Q: What does r2SCAN meta-GGA give for Pd6NiAu [P4/mmm] (spins ferromagnetic)?
A: The unit cell dimension a is 3.918 Å, the c lattice constant is 7.741 Å, the ρ is 12.49 g/cm³ and the average nearest-neighbor distance is 2.705 Å.

Q: What does r²SCAN+D3(BJ) give for trigonal W3NbSe7Te [P3m1, #156] (+3% axial strain in the [1-100] direction)?
A: The mean transverse normal strain is -0.684 %.

Q: What does DFT (PBEsol) give for Cu9Cd2Ge [P4/mmm] (remark: without LO-TO splitting)?
A: The ω_max(Γ) is 225 1/cm.

Task: estimate the r2SCAN meta-GGA result for trigonal Ti2VSi2C5 [P3m1, #156] (cell parameters taken from NbTi2Si2C5).
Answer: calculated energy band gap 0.0 eV

Task: estimate the r2SCAN meta-GGA result for monoclinic CdAg2SiS2Se2 [C2, #5].
Answer: mean atomic volume 24 Å³/atom

Q: What does r²SCAN+rVV10 give for orthorhombic Ge2Si2C [Imm2, #44] (under 12 GPa)?
A: The density of states within about 0.2 eV of the Fermi energy is 0.081 states/eV per atom.

Task: estimate the PET-OMAD-S (machine-learned potential) result for monoclinic SnGeSi4C4 [Cm, #8] (-1.2% (010) biaxial strain).
Answer: strain-induced change in total energy 4.439 meV atom⁻¹ and average in-plane stress (tensile positive) -4.599 GPa

Q: What does PET-MAD-S 1.6 (machine-learned potential) give for tetragonal Al6ScY [P4/mmm, #123]?
A: The second-order elastic constant C44 is 66.90 GPa, the ν_VRH is 0.181, the polycrystalline longitudinal sound velocity is 6.817 km s⁻¹, the transverse wave speed c_T in a polycrystalline solid is 4.256 km s⁻¹ and the θ_D from the mean sound velocity is 530.6 K.

Task: estimate the optB88-vdW result for tetragonal VNaCs2ClF5 [I4mm, #107] (non-spin-polarized) (remark: doubtful: it includes the strain energy of another functional's geometry).
Answer: energy difference E − E_FM (reference initialized as FM) 1082 meV per V atom

Q: What does r2SCAN meta-GGA give for ZnPb4Te2Se3 [Cm] (remark: doubtful)?
A: The directional harmonic mean hole mass ⟨1/m_h*⟩⁻¹ is 0.276 m_0.

Q: What does optB88-vdW give for tetragonal GaHg2NaO4 [I-42m, #121] (remark: doubtful: it relaxed to a cell whose proportions differ from the given one's by over 8%)?
A: The calculated direct band gap is 0.208 eV.

Q: What does r2SCAN meta-GGA give for Ta6CrOsRu4 [Immm]?
A: The mean atomic volume is 16 Å³/atom.

Task: estimate the PBEsol+SOC result for tetragonal AlNi2Pd [P4/mmm, #123].
Answer: density of states within about 0.2 eV of the Fermi energy 0.904 states/eV per atom, maximum site-projected spin moment 0.293 Bohr magnetons and highest atom-resolved orbital moment m_L in absolute value 0.022 Bohr magnetons

Q: What does DFT-LDA give for oxide argyrodite Li6PO5Br (+1.5% (001) biaxial strain)?
A: The calculated direct band gap is 5.201 eV.

Q: What does DFT-LDA give for tetragonal CuPt2Zr [I4/mmm, #139]?
A: The density of states within about 0.2 eV of the Fermi energy is 0.392 states/eV per atom and the Fermi-surface average of v_F is 5.441 10⁵ m/s.

Q: What does DFT (PBEsol) give for trigonal Al2CuPt3 [P3m1, #156] (cell parameters taken from Ni3CuAl2)?
A: The second-order elastic constant C33 is 729.7 GPa, the second-order elastic constant C44 is 124.7 GPa, the ν_VRH is 0.359, the polycrystalline longitudinal sound velocity is 6.308 km s⁻¹, the transverse wave speed c_T in a polycrystalline solid is 2.957 km s⁻¹ and the θ_D from the mean sound velocity is 435.9 K.

Q: What does DFT (PBEsol) give for trigonal CuCoAgIr [P3m1, #156]?
A: The density of states within about 0.2 eV of the Fermi energy is 0.958 states/eV per atom, the Fermi-surface average of v_F is 3.181 10⁵ m/s, the DOS spin polarization near E_F is -25.26 % and the maximum site-projected spin moment is 1.783 Bohr magnetons.

Q: What does r2SCAN meta-GGA give for CaFeIrGe2 [F222] (F222 order)?
A: The mean atomic volume is 18 Å³/atom.

Q: What does GAM give for hexagonal Al2Cu3Ta [P6_3/mmc, #194]?
A: The mean atomic volume is 14 Å³/atom.

Q: What does r2SCAN meta-GGA give for Zn2SnGeN4 [Pmn21] (+2.25% biaxial strain in the (010) plane)?
A: The directional harmonic mean hole mass ⟨1/m_h*⟩⁻¹ is 0.345 m_0, the strain-induced change in total energy is 12.21 meV atom⁻¹ and the average in-plane stress (tensile positive) is 7.047 GPa.

Task: estimate the DFT (PBEsol) result for triclinic Os2Sb2TeS [P-1, #2] (-1.2% axial strain in the [010] direction).
Answer: m_e* 0.49 m_0

Task: estimate the DFT-LDA result for orthorhombic GaZn2Y [Cmcm, #63].
Answer: density of states within about 0.2 eV of the Fermi energy 0.305 states/eV per atom

Task: estimate the rVV10+U result for trigonal HgZnSSe [P3m1, #156].
Answer: mean atomic volume 25 Å³/atom

Q: What does N12 give for monoclinic Au5Ni [C2/m, #12]?
A: The calculated energy band gap is 0.0 eV.